Compound; System; Method; Remark; Result
Mg + P system (two neutral atoms in free space); lowest-energy spin-unrestricted solution found; scalar-relativistic r²SCAN; -; "net number of unpaired spins (1.1 Å apart) 1; net number of unpaired spins (1.2 Å apart) 1; net number of unpaired spins (1.3 Å apart) 1; net number of unpaired spins (1.4 Å apart) 1; net number of unpaired spins (1.5 Å apart) 1; net number of unpaired spins (1.6 Å apart) 1"
InGaZnO4 with an amorphous structure; "Zn atom (neighbours O at 1.89, 1.93 and 1.99 Å; nearest metal Ga at 2.91 Å; 2.24 Å from the defect) at an O vacancy (charge +1; the missing O was bonded to 2 In, 1 Ga and 1 Zn; nearest metals In at 2.0 Å, Zn at 2.2 Å, Ga at 2.3 Å, In at 2.8 Å and Zn at 3.2 Å)"; LAK on r²SCAN geometries; "not checked against measurements; a learned potential made the glass; it may ionize in a larger cell; the isotropic part lacks core polarization; this form is never the stable one in HSE06"; "isotropic ⁶⁷Zn hyperfine coupling 51.8 MHz; principal ⁶⁷Zn hyperfine value (smallest in size) 45.2 MHz; principal ⁶⁷Zn hyperfine value (middle in size) 47.9 MHz; principal ⁶⁷Zn hyperfine value (largest in size) 62.4 MHz"
bare Co(0001) surface; "surface Co atom (bonded to 9 Co, and to Cl of the adsorbate; 0.1 Å above the adsorbate-free surface's top heavy atom; one of 4 alike) beside intact adsorbed HfCl4, surface coverage 1.19 nm⁻²"; PBEsol ΔSCF on r²SCAN+rVV10 geometries; "its lab check passed, but had no case like this; its calibration, in a metal, may not carry over; about the mean of a spin-split line"; core-level Co 2p3/2 binding energy (from the Fermi level, calibrated to one measured line) 778.14 eV
a free-standing (101) film of 8 cation layers cut from polar orthorhombic (Pca21) Hf0.5Zr0.5O2; polar axis c, Hf and Zr in alternate planes, with 1 × (F⁻ added on the positive face and H⁺ added on the negative face) per 37 Å² cell; LDA on r²SCAN+rVV10 geometries; "not checked against measurements; sensitive to the arrangement of H"; vacuum level at the polarization's positive face minus that at its negative face 0.78 eV
gas-phase dissociative electron attachment e⁻ + CuCp(OH) → CuCp⁻ + OH; -; B2GP-PLYP-D3(BJ)//ωB97X-D3(BJ); "not checked against measurements; the double hybrid and the other functionals disagree; a structure keeps a stray imaginary mode"; thermochemical threshold energy at 0 K 1.37 eV
Hf0.5Zr0.5O2 in the polar orthorhombic (Pca2₁) phase with anion-site N (3.12%) and compensating vacancies on 1.56% of the O sites; σ = 0, Hf16Zr16O61N2 SQS (one configuration), monodomain, direction 1 = longest axis, direction 3 = +P defined from the fluorite structure; r²SCAN; not checked against measurements; "elastic constant C44 86 GPa; elastic constant C55 84 GPa; elastic constant C66 119 GPa"
surface reaction MoBr4* + B* ⟶ MoBr3* + BBr* on the Mo(110) slab; -; harmonic transition-state theory on RPBE//rev-vdW-DF2; "only an estimate, as no saddle converged; a reactant or product has no intact minimum; further bonds break past the saddle"; "log10 of the forward rate constant in s⁻¹ (200 °C, per site at unit coverages) 3.2; log10 of the forward rate constant in s⁻¹ (300 °C, per site at unit coverages) 4.8; log10 of the forward rate constant in s⁻¹ (400 °C, per site at unit coverages) 6.0"
α-quartz silica; nearest-neighbor F_O–C_Si pair, lowest-energy structure taken separately for each charge; HSE06; "its two charges lie on unlike sites or axes; not checked against measurements"; transition level above valence band (0/-1) 6.68 eV
an isolated pair of neutral Ne and Fe atoms; lowest electronic state found, relative to the separate atoms; scalar-relativistic CCSD(T); not checked against measurements; interaction energy (2.8 Å apart) 0.127 eV
(2×1)-reconstructed Si(100) surface with each dimer atom capped by a single H; "etch step (*Si)2(*SiH)SiF + HF(g) + H2O(g) → (*Si)(*SiH)SiF2 + *SiH + H2O(g) (HF breaking the Si-Si back bond, with H2O as the proton's relay; biaxially strained by -2%), simulation cell of 1.14 nm²"; r²SCAN+rVV10; "this method missed its lab check on barriers; a higher saddle may lie on the way; the saddle covers only a later part of the step"; "activation barrier (from the adsorbed state) 1.28 eV; transition-state energy (relative to the separated reactants) 0.38 eV"
baddeleyite-type hafnium oxide; nearest-neighbor H_i–Zr_Hf pair, net spin moment: 0 μB for charge +1, 1 μB for charge 0; HISS; "one charge is never the lowest (negative U); the host also self-traps holes; such values missed their lab check"; vertical emission energy if radiative (hole capture at charge 0) 4.78 eV
reaction Rh(acac)3* + H* → Rh(acac)2* + Hacac* on Al/Rh-terminated RhAl(110); Hacac: acetylacetone (enol), acac: acetylacetonate; r²SCAN+rVV10//rev-vdW-DF2; "the same calculation in rev-vdW-DF2 missed its lab check; a lower path, on which other bonds change too, may exist; only an estimate, as no saddle converged"; activation barrier from the separately adsorbed reactants 0.97 eV
β-gallium oxide; Mg_Ga, charge -1, on the Ga site with 6 O at 1.94 to 2.07 Å, atom: Ga with 6 O at 1.90 to 2.11 Å, 3.0 Å from the defect; r²SCAN; -; "Bader charge of Ga (ground state) 1.99 e; change in the Bader charge of Ga (from the perfect crystal) -0.01 e"
polar Pca2₁ phase of Hf0.5Zr0.5O2 with 6.25 cat.% Ti; in-plane cell vectors of the polar phase's (001) plane scaled by -3% biaxial strain, own orientation of lowest energy, one special quasi-random Hf15Zr15Ti2O64 cell; PBEsol; not checked against measurements; "shortest edge of the pseudocubic cell 4.864 Å; middle edge of the pseudocubic cell 5.077 Å; longest edge of the pseudocubic cell 5.285 Å"
H3PO4-mediated Si–O bond scission in aqueous Si(OH)3-OTi(OH)3 (a molecular model of titanium silicate); 1 M etchant, 3 more waters treated explicitly, associative channel; ωB97M-V/SMD//B3LYP-D4; "this method missed its lab check; a lower path may exist; the metal has fewer neighbors than in many solids, so may react far more easily than its film; the metal may hold too few waters; forms with a further bridge, which can be much lower, were left out"; "Gibbs energy barrier at 25 °C (largest rise from the reactants or any minimum reached first) 74.3 kJ/mol; log10 of the Eyring rate per bond in s⁻¹ (25 °C, 1 mol/L of etchant) -0.2"
In2O3 (cubic, Ia-3) with a substitutional Nb content of 9.5×10²⁰/cm³ (3.12% of In lattice sites); neutral dopant in a periodic supercell, site coordinated by 6 O, undoped r2SCAN lattice parameters, site symmetry 2, without SOC; HSE06 on r²SCAN geometries; "not checked against measurements; another form is close in energy, and other methods may prefer it; its carriers just fill a band of the ordered array, and might be free in a random alloy"; theoretical gap between the doped cell's filled and empty bands (at the sampled k-points) 0.077 eV